Au$_2$CdSiS$_2$Se$_2$ (Fmm2) / LDA / calculated bandgap energy: 0.00 eV
Zn$_4$Cu$_3$ intermetallic (I4/mmm), +3% axial strain in the [110] direction / PBEsol / calculated bandgap energy: 0.00 eV